{"compound": "V2Fe3Al", "space_group": "P4/mmm", "method": "GGA-PBEsol", "cell parameter a [Å]": 2.834, "unit-cell parameter c [Å]": 8.476, "mass per unit volume [g/cm3]": 7.231, "average nearest-neighbor distance [Å]": 2.426, "shortest nearest-neighbor distance [Å]": 2.400}
{"compound": "Hg3SeTe2", "space_group": "P3m1", "system": "I substituting for Te (site 3 of 4), 1 in 16", "method": "r²SCAN", "cell parameter a [Å]": 4.577, "unit-cell parameter c [Å]": 22.38, "average distance from the dopant site to its 4 nearest neighbors [Å]": 3.167, "relative change in volume per atom [%]": 0.980}
{"compound": "BaBF5", "space_group": "Pmn21", "system": "Al replacing B, substitution level 1/4", "method": "HSE", "cell parameter a [Å]": 5.079, "b lattice parameter [Å]": 8.794, "unit-cell parameter c [Å]": 4.509, "average distance from the dopant site to its 4 nearest neighbors [Å]": 1.673, "relative change in volume per atom [%]": 3.170}
{"compound": "ScZrRuFe", "space_group": "F-43m", "system": "Hf substituting for Zr, 1 in 8", "method": "r²SCAN", "cell parameter a [Å]": 6.355, "average distance from the dopant site to its 8 nearest neighbors [Å]": 2.745, "relative change in volume per atom [%]": -0.206}
{"compound": "Cs3Li3As2", "space_group": "R-3m", "method": "GGA-PBEsol", "cell parameter a [Å]": 6.405, "unit-cell parameter c [Å]": 22.13}
{"compound": "B2 TiRu", "system": "Nb replacing Ti, substitution level 1/16", "method": "r²SCAN", "cell parameter a [Å]": 3.073, "average distance from the dopant site to its 8 nearest neighbors [Å]": 2.672, "relative change in volume per atom [%]": 0.557}
{"compound": "Sn2S3Se", "space_group": "P3m1", "system": "Te substituting for S (site 4 of 6), 1 in 18", "method": "r2SCAN+D3(BJ)", "cell parameter a [Å]": 3.719, "unit-cell parameter c [Å]": 24.34, "average distance from the dopant site to its 3 nearest neighbors [Å]": 2.866, "relative change in volume per atom [%]": 2.056}
{"compound": "W3MoSe4Te4", "space_group": "P-6m2", "method": "r2SCAN+rVV10", "cell parameter a [Å]": 3.417, "unit-cell parameter c [Å]": 27.38}
{"compound": "Na5LaW4O16", "space_group": "I41/a", "system": "Mg replacing Na (6-fold site), substitution level 1/10", "method": "HSE", "cell parameter a [Å]": 11.66, "unit-cell parameter c [Å]": 11.34, "average distance from the dopant site to its 6 nearest neighbors [Å]": 2.155, "relative change in volume per atom [%]": -2.280}
{"compound": "SrRuOsO6", "space_group": "P312", "method": "r²SCAN", "remark": "doubtful", "cell parameter a [Å]": 5.250, "unit-cell parameter c [Å]": 5.229}
{"compound": "Mn6Co5Ni", "space_group": "Immm", "method": "r²SCAN", "cell parameter a [Å]": 4.037, "b lattice parameter [Å]": 5.710, "unit-cell parameter c [Å]": 12.10}
{"compound": "Ti2CrPt9", "space_group": "P4/mmm", "method": "r²SCAN", "cell parameter a [Å]": 3.915, "unit-cell parameter c [Å]": 11.75}
{"compound": "RbO2F2", "space_group": "C2/m", "method": "GGA-PBEsol", "cell parameter a [Å]": 6.690, "b lattice parameter [Å]": 4.400, "unit-cell parameter c [Å]": 6.940, "mass per unit volume [g/cm3]": 2.527, "average nearest-neighbor distance [Å]": 1.810, "cell angle beta (conventional cell) [degrees]": 90.04}
{"compound": "HfSTe", "system": "Sn replacing Hf (12-fold site) in a sheet, substitution level 1/12", "method": "r²SCAN", "cell parameter a [Å]": 3.789, "b lattice parameter [Å]": 6.641, "thickness between the outermost atoms [Å]": 3.772, "average distance from the dopant site to its 2 nearest neighbors [Å]": 2.693, "relative change in area per atom [%]": 1.216}
{"compound": "K4ZnSb2", "space_group": "R-3m", "system": "Ga substituting for Zn, 1 in 4", "method": "r²SCAN", "cell parameter a [Å]": 6.003, "unit-cell parameter c [Å]": 28.84, "average distance from the dopant site to its 2 nearest neighbors [Å]": 2.498, "relative change in volume per atom [%]": 0.136}
{"compound": "TiTaIr2Co4", "space_group": "P4mm", "system": "Ru replacing Ir, substitution level 1/8", "method": "r²SCAN", "cell parameter a [Å]": 3.722, "unit-cell parameter c [Å]": 7.245, "relative change in volume per atom [%]": -0.166}
{"compound": "BaLa5Sb6", "space_group": "C2/m", "method": "r²SCAN", "cell parameter a [Å]": 8.126, "b lattice parameter [Å]": 14.10, "unit-cell parameter c [Å]": 8.138, "mass per unit volume [g/cm3]": 5.907, "average nearest-neighbor distance [Å]": 3.255, "cell angle beta (conventional cell) [degrees]": 109.5}
{"compound": "Bi2TiO5", "space_group": "Cmc21", "system": "P replacing O (1-fold site), substitution level 1/20", "method": "HSE", "cell parameter a [Å]": 16.46, "b lattice parameter [Å]": 5.729, "unit-cell parameter c [Å]": 5.671, "average distance from the dopant atom to the nearest neighboring atom [Å]": 2.379, "relative change in volume per atom [%]": 4.126}
{"compound": "Sr5Bi3", "space_group": "P63/mcm", "method": "GGA-PBEsol", "cell parameter a [Å]": 9.636, "unit-cell parameter c [Å]": 7.405, "observed": "a = 9.63, c = 7.63 Å (Mn5Si3 type, X-ray diffraction)"}
{"compound": "Au3Sb2", "space_group": "R-3m", "system": "Ga replacing Sb, substitution level 1/14", "method": "r²SCAN", "cell parameter a [Å]": 4.001, "unit-cell parameter c [Å]": 24.03, "average distance from the dopant site to its 6 nearest neighbors [Å]": 2.701, "relative change in volume per atom [%]": -1.048}
{"compound": "B2 nickel monoaluminide", "system": "vanadium replacing Ni, substitution level 1/16", "method": "r²SCAN", "cell parameter a [Å]": 2.877, "average distance from the dopant site to its 8 nearest neighbors [Å]": 2.541, "relative change in volume per atom [%]": 1.535}
{"compound": "ZrNbW2N4", "space_group": "P-6m2", "method": "r²SCAN", "cell parameter a [Å]": 2.943, "unit-cell parameter c [Å]": 11.39}
{"compound": "Mg3Y3Cu2Ga", "space_group": "P-62m", "method": "r²SCAN", "cell parameter a [Å]": 7.513, "unit-cell parameter c [Å]": 4.028, "mass per unit volume [g/cm3]": 4.525, "average nearest-neighbor distance [Å]": 2.868, "shortest nearest-neighbor distance [Å]": 2.743}
{"compound": "BaAgZn2", "space_group": "R3m", "method": "r²SCAN", "cell parameter a [Å]": 4.512, "unit-cell parameter c [Å]": 17.44, "mass per unit volume [g/cm3]": 6.090, "average nearest-neighbor distance [Å]": 2.813, "shortest nearest-neighbor distance [Å]": 2.629}